DFT results

| compound | space group | system | theory | remark | result |
|---|---|---|---|---|---|
| bare NiAl (110) substrate | - | C atom (bonded to 2 H, O and C; one of 4 alike) of intact adsorbed Si(OEt)4, 1.08 nm⁻² coverage | r2SCAN ΔSCF on r2SCAN+rVV10 geometries | not checked against measurements; partly dissociated, with a bond stretched by over 18% | initial-state part of the C 1s shift (relative to C bonded to 2 H, O and C in gaseous Si(OEt)4, after adding the adsorbate-free surface's work function) 1.32 eV |
| clean Ru(0001) surface | - | C atom (in CH3In; bonded to 3 H and In) of reacted InMe3 (split into CH3In (on Ru) and 2 × CH3 (on Ru)), 0.99 nm⁻² coverage | r2SCAN ΔSCF on r2SCAN+rVV10 geometries | not checked against measurements; other products may be lower | initial-state part of the C 1s shift (relative to C bonded to 3 H and In in gaseous InMe3, after adding the adsorbate-free surface's work function) 1.42 eV |
| bare TiN(100) | - | C atom (in C4F6; bonded to F and 2 C; one of 2 alike) of reacted octafluorocyclobutane (split into C4F6 (on Ti) and 2 × F (on Ti)), coverage 0.86 per nm² | r2SCAN ΔSCF on r2SCAN+rVV10 geometries | not checked against measurements; other products may be lower | initial-state part of the C 1s shift (relative to C bonded to 2 F and 2 C in gaseous C4F8, after adding the adsorbate-free surface's work function) -2.81 eV |
| a-HfO$_{2}$ (6.7 OH/nm²) | - | C atom (bonded to 2 O and C) of intact adsorbed EtCOOH, 0.84 nm⁻² coverage | r2SCAN ΔSCF on r2SCAN+rVV10 geometries | not checked against measurements; one small patch, and a learned potential made the glass | initial-state part of the C 1s shift (relative to C bonded to 2 O and C in gaseous EtCOOH) 0.73 eV |
| α-Al$_{2}$O$_{3}$ | R$\bar{3}$c | C-H pair (C$_{\mathrm{O}}$–H$_{\mathrm{i}}$), charge -1, atom: C with 1 H at 1.08 Å and 4 Al at 1.88 to 1.97 Å, part of the defect | r2SCAN ΔSCF | such values missed their lab check | initial-state term of ΔE$_{B}$(C 1s) (reference: C on the Al site, defect charge +1) -11.66 eV |
| bare Al(111) | - | C atom (bonded to 2 H, O and C) of intact adsorbed EtOH, coverage 0.91 per nm² | r2SCAN ΔSCF on r2SCAN+rVV10 geometries | not checked against measurements | initial-state part of the C 1s shift (relative to C bonded to 2 H, O and C in gaseous EtOH, after adding the adsorbate-free surface's work function) 1.63 eV |
| clean Ir(111) surface | - | C atom (bonded to 3 C and Ru; one of 2 alike) of intact adsorbed Ru(EtCp)2, 0.98 nm⁻² coverage | r2SCAN ΔSCF on r2SCAN+rVV10 geometries | not checked against measurements; partly dissociated, with a bond stretched by over 18%; at best metastable, as a reacted form is lower | initial-state part of the C 1s shift (relative to C bonded to 3 C and Ru in gaseous Ru(EtCp)2, after adding the adsorbate-free surface's work function) 2.37 eV |
| bare Rh(111) | - | C atom (bonded to 3 H and C) of intact adsorbed EtCOOH, coverage 1.01 per nm² | r2SCAN ΔSCF on r2SCAN+rVV10 geometries | not checked against measurements | initial-state part of the C 1s shift (relative to C bonded to 3 H and C in gaseous EtCOOH, after adding the adsorbate-free surface's work function) 0.99 eV |
| bare Ge(100) p(2×2) surface with tilted dimers | - | C atom (bonded to 2 O and C) of intact adsorbed acetic acid, 0.78 nm⁻² coverage | r2SCAN ΔSCF on r2SCAN+rVV10 geometries | not checked against measurements | initial-state contribution to the C 1s core-level shift relative to C bonded to 2 O and C in gas-phase AcOH 1.98 eV |
| clean Cu(111) surface | - | C atom (bonded to 3 H and Si; one of 3 alike) of intact adsorbed SiHMe3, 1.14 nm⁻² coverage | r2SCAN ΔSCF on r2SCAN+rVV10 geometries | not checked against measurements | initial-state part of the C 1s shift (relative to C bonded to 3 H and Si in gaseous SiHMe3, after adding the adsorbate-free surface's work function) 1.09 eV |
| p(2×1)-O/Mo(110) (0.5 ML, threefold hollow) | - | C atom (in C6H6, which has no bond to the surface; bonded to H and 2 C; one of 6 alike) of reacted Mo(C6H6)2 (split into C6H6Mo (on Mo and O) and C6H6 (with no bond to the surface)), 0.89 nm⁻² coverage | r2SCAN ΔSCF on r2SCAN+rVV10 geometries | not checked against measurements; other products may be lower | initial-state part of the C 1s shift (relative to C bonded to H, 2 C and Mo in gaseous Mo(C6H6)2, after adding the adsorbate-free surface's work function) 0.95 eV |
| bare, unpassivated amorphous InGaZnO$_{4}$ | - | C atom (bonded to H and 2 O) of intact adsorbed HCOOH, 0.86 nm⁻² coverage | r2SCAN ΔSCF on r2SCAN+rVV10 geometries | not checked against measurements; one small patch, and a learned potential made the glass; at best metastable, as a reacted form is lower | initial-state part of the C 1s shift (relative to C bonded to H and 2 O in gaseous HCOOH) 1.53 eV |